Calculated properties

Crystal, Symmetry, Functional, Result
LiLaSiO₄ (lithium lanthanum orthosilicate), "P2₁/c, No. 14", DFT-r2SCAN, mean Bader effective charge Q_B of Li 0.91 e; mean Bader effective charge Q_B of La 2.21 e; mean Bader effective charge Q_B of Si 3.30 e; mean Bader effective charge Q_B of O -1.60 e
TiSbS₃, "Pnma, No. 62", r2SCAN+rVV10, stiffness matrix element C11 55.8 GPa; stiffness matrix element C12 28.6 GPa; stiffness matrix element C13 25.6 GPa; stiffness matrix element C22 122 GPa; stiffness matrix element C23 17.8 GPa; stiffness matrix element C33 54.2 GPa
Sn₃In₂Ba₂, "C2/m, No. 12", DFT-r2SCAN, formation energy -0.55 eV per atom
AgNi₃Y₄, "Pmm2, No. 25", DFT-r2SCAN, "Drude plasma energy ħΩ_p 3.97 eV; v_F,rms 4.29 ×10⁵ m/s; product of electrical resistivity ρ and carrier mean free path λ 14.2 ×10⁻¹⁶ Ω m²; lowest free-carrier plasma energy 2.56 eV; ħω_p (max) 4.80 eV; ρλ product along the best axis 9.81 ×10⁻¹⁶ Ω m²"
ScZrPd2, P4/mmm, DFT-r2SCAN, Sc 3d partial density of states at the Fermi level per eV per Sc atom 0.83; Zr 4d partial density of states at the Fermi level per eV per Zr atom 1.45; Pd 4d partial density of states at the Fermi level per eV per Pd atom 0.27
ScCaS₂, "R3̄m, No. 166", DFT-r2SCAN, formation energy -2.25 eV per atom
Pu2Br2Cl3, C2/m, r2SCAN+rVV10, CBM effective mass 22.00 m_e
Pd₂AgTe₄, "Fd3̄m, No. 227", r2SCAN+rVV10, absorptive part of the interband relative permittivity at 0.5 eV 57; absorptive part of the interband relative permittivity at 0.75 eV 38; absorptive part of the interband relative permittivity at 1 eV 27; absorptive part of the interband relative permittivity at 1.25 eV 23; absorptive part of the interband relative permittivity at 1.5 eV 25; absorptive part of the interband relative permittivity at 2 eV 14
CoHf₂, "Pnma, No. 62", DFT-r2SCAN, ρλ along the worst axis 25.4 ×10⁻¹⁶ Ω m²
Sr2CuAu4Sn3, P-4m2, DFT-r2SCAN, shortest Au–Sn distance 2.68 angstrom; shortest Cu–Au distance 2.68 angstrom; shortest Sr–Sn distance 3.56 angstrom
Bi₂SnIn₂Sr, "Pmc2₁, No. 26", r2SCAN+rVV10, formation energy -0.25 eV per atom
LaTlCs₂Br₆, "P2₁/c, No. 14", r2SCAN+rVV10, theoretical E_g^dir 3.93 eV; theoretical electronic band gap E_g with SOC included 3.73 eV